First-principles data

Q: What does OFR2 give for Cu2Cr3SbSe8 [R-3m] (spins up-up-down)?
A: The magnetic moment is 0.20 μB/atom.

Q: What does SevenNet-l3i5 (machine-learned potential) give for neptunium (Np) [P4/nmm, No. 129] (+1.2% biaxial strain in the (001) plane)?
A: The energy difference ΔE with respect to the unstrained lattice is 3.560 meV atom⁻¹ and the avg. in-plane stress (+ = tension) is 2.769 GPa.

Task: estimate the r2SCAN result for bismuthyl fluoride (BiOF) [R-3m, No. 166].
Answer: conduction-band effective mass 0.52 m_e

Q: What does HSE06 give for Sr₂TiSnO₆ [Pmm2, No. 25]?
A: The mean atomic volume is 12.7 Å³/atom.

Q: What does SOGGA give for Mg4Zn2S3Te3 [P3m1] (at 3 GPa)?
A: The reciprocal of the direction-averaged inverse hole effective mass is 0.375 m_e.

Q: What does PET-OMat-S (machine-learned potential) give for MnFe2Pb3 [Cmmm]?
A: The mean atomic volume is 20.2 Å³/atom.

Task: estimate the PBEsol+SOC result for Ca2MgPt4Al3 [P-4m2].
Answer: electronic DOS in a window of about ±0.2 eV centered on the Fermi energy 0.443 states/eV per atom

Q: What does SevenNet-0 (machine-learned potential) give for TiMoTaO₆ [P-31c, No. 163] (+3% uniaxial strain along [11-20])?
A: The energy difference ΔE with respect to the unstrained lattice is 5.770 meV atom⁻¹ and the σ (uniaxial, tension positive) is 5.315 GPa.

Q: What does r2SCAN give for Cs₃RbOCl₂ [Immm, No. 71]?
A: The mean atomic volume is 38.9 Å³/atom.

Task: estimate the HSE06 result for Y₄SSe₅ [C2/m, No. 12] (on the lattice of Sc4SSe5) (remark: doubtful).
Answer: computed band gap 0.28 eV

Task: estimate the BEEF-vdW result for Ag₂Bi₂ZrO₄Se₂ [I4/mmm, No. 139] (+1.5% biaxial strain in the (001) plane).
Answer: median optical transition energy 3.819 eV, energy difference ΔE with respect to the unstrained lattice 5.280 meV atom⁻¹ and avg. in-plane stress (+ = tension) 3.311 GPa

Q: What does r2SCAN give for SrZnIn3 [I4mm]?
A: The ρ_calc is 6.375 g cm⁻³, the average distance from each atom to its closest neighbor is 2.868 angstrom, the unit cell dimension a is 4.629 angstrom, the c-axis lattice parameter is 12.10 angstrom and the average Zn-site bond length (5 nearest neighbors) is 2.752 angstrom.

Task: estimate the PBEsol result for Gd3S2F4 [I4/mmm] (+3% uniaxial strain along [001]).
Answer: spin polarization near the Fermi level -97.89 %, maximum local spin moment 6.777 μ_B, energy difference ΔE with respect to the unstrained lattice 4.952 meV atom⁻¹ and σ (uniaxial, tension positive) 3.287 GPa

Task: estimate the rev-vdW-DF2 result for InGaS₃ [Cmc2₁, No. 36].
Answer: mean atomic volume 22.5 Å³/atom

Task: estimate the HSE06 result for RuFeP₄ [P2/m, No. 10].
Answer: shortest Fe nearest-neighbour distance 2.249 angstrom and distance from Fe to its farthest first-shell neighbor 2.252 angstrom

Q: What does PBEsol give for LaAgGa [P6₃/mmc, No. 194]?
A: The C33 is 48.58 GPa, the C44 is 26.92 GPa, the ν_VRH is 0.303, the polycrystalline longitudinal elastic wave velocity vl is 3.556 km s⁻¹, the polycrystalline transverse sound velocity is 1.889 km s⁻¹ and the Debye temperature derived from elastic moduli is 221.7 K.